At the r²SCAN level, Cu3Al2InO6 in C2/m shows a mean electron mass of 0.61 m_e.